a shorted capacitor of wurtzite Al0.67Sc0.33N (0001) on W(110) and under Al(111), 8 cation planes thick, ordered alloy with zigzag chains of the rarer cation, bcc W and fcc Al strained to fit the film, abrupt single-domain model, polarized toward the top interface by LDA on r2SCAN+rVV10 geometries (remark: not checked against measurements) → Ez in the film (+z along the out-of-plane polarization) 0.8 MV/cm
SiH₃Cl* → SiH₂Cl* + H* reaction on tmm-precovered (2.1 tmm/nm²) RuSi(110) of CsCl type with Ru/Si termination, 0.97 nm² cell, tmm: trimethylenemethane by optB88-vdW//rev-vdW-DF2 (remark: the same calculation in rev-vdW-DF2 missed its lab check on clean surfaces' barriers; it may split as it lands) → activation barrier relative to the adsorbed reactant 0.27 eV
Si₃H₈ on Si-terminated Mo₃Si(110) with 8.9 preadsorbed Si atoms per nm², simulation cell of 1.35 nm² in the surface plane by RPBE//rev-vdW-DF2 (remark: the same calculation in rev-vdW-DF2 missed its lab check on clean surfaces; it may split as it lands; it binds differently on the clean surface) → change in adsorbate binding energy from the clean surface (positive = weakened, negative = strengthened) 1.23 eV
additional magnesium atom in the amorphous Cu₅₀Zr₅₀ matrix, largest interstitial voids as initial sites, relaxed, arithmetic mean over sites by PBEsol on r2SCAN geometries (remark: the same calculation in r2SCAN missed its lab check; a learned potential made the glass; single hops understate the barrier to diffusion) → Em of the easiest single hop 0.67 eV
m-ZrO₂ (1̄11) slab in vacuum (P21/c, 6 cation layers), with 2 H2O taken up on each face, doped with 1 Al for Zr and 1 interstitial H per 44 Å² cell, dopants in the outermost cation layer by r2SCAN on r2SCAN+rVV10 geometries (remark: the same calculation in r2SCAN+rVV10 missed its lab check) → ΔE_seg vs. mid-slab site (< 0 if segregation is favored) -0.907 eV per Al
InAlP2 in P-4m2, interstitial Cr by r2SCAN with HSE06 band edges (remark: a lower state may be missing; a charge may not be stable; a further charge may be stable) → highest stable defect charge state 2 e
(101) surface of α-cristobalite SiO₂ with a single-silanol density of 4.9 nm⁻², O atom (in C4H13N2O3Si; bonded to O and Si) of the adsorbed product of the step O-SiH(NMe2)2* + O3 → O-Si(NMe2)2(OOOH)* (earlier: SiH(NMe2)3 binds at O-H and loses NMe2 as HNMe2), at a coverage of 0.61/nm² by HSE06 ΔSCF on r2SCAN+rVV10 geometries (remark: its lab check passed, but had no case like this; the product may have lower forms; less sure, as electrons probably drifted into a level that the hole pulls down) → EB(O 1s) (adsorbate-free surface E_vac = 0, calibrated to one experimental line) 538.74 eV, O 1s chemical shift referenced to the substrate's own O 1s line 0.79 eV
clean Ge(001)-2×1, reaction SnCl2(g) → SnCl2* (addition to dangling bonds; the Sn atom bridges the two sites) at neighbouring atoms of two dimers in one row (bare Ge and bare Ge), 2.56 nm² cell by RPBE//r2SCAN+rVV10 (remark: not checked against measurements; one of the step's bonds has already formed) → energy of adsorption before reaction, with negative values for bound states -1.04 eV
CH₄* → CH₃* + H* on Mo(321) at a CH₃ precoverage of 7.2 nm⁻², simulation cell of 1.11 nm² in the surface plane by harmonic transition-state theory on r2SCAN+rVV10//rev-vdW-DF2 (remark: the same calculation in rev-vdW-DF2 missed its lab check on clean surfaces' barriers; the search may have missed a lower arrangement of the layer) → base-10 logarithm of the forward reaction rate constant in s⁻¹ at 200 °C 1.4, base-10 logarithm of the forward reaction rate constant in s⁻¹ at 300 °C 2.9, base-10 logarithm of the forward reaction rate constant in s⁻¹ at 400 °C 4.0, log10 of the reverse rate coefficient in s⁻¹ per surface site at 300 °C, for unit coverages of the reacting species -0.1, decadic logarithm of the reactive sticking coefficient at 300 °C in the absence of blocking by the layer -8.2
rhombohedral LaAlO3 in R-3c, Ag migration by the interstitial mechanism, path: the lowest for long-range travel, charge +2 by DFT (PBEsol) (remark: not checked against measurements) → barrier height for migration 1.88 eV
As-substituted ZnTe (F-43m, 3.12% As occupancy on the Te site, 5.6×10²⁰ cm⁻³), periodically arranged neutral dopants, cell fixed to the undoped r2SCAN+rVV10 one by r2SCAN meta-GGA (remark: the same calculation in HSE06 missed its lab check) → change in m_opt with SOC relative to without SOC (undoped host, RBA, matched hole density) 13 %
a-InGaO (In:Ga = 2:1), O atom (neighbours In at 2.11 Å (which has 5 O), In at 2.12 Å (6 O), In at 2.29 Å (5 O), In at 2.57 Å (6 O); 2.57 Å from the defect) at an O vacancy (charge 0; the missing O was bonded to 3 In; nearest metals In at 1.6 Å, In at 1.9 Å, In at 2.3 Å, In at 3.3 Å and In at 3.5 Å) by r2SCAN with a full core hole (remark: such values missed their lab check; a learned potential made the glass) → chemical shift of the O K absorption edge onset vs. the same atom with the defect absent -0.32 eV, O K-edge absorption centroid shift relative to the same atom without the defect -0.10 eV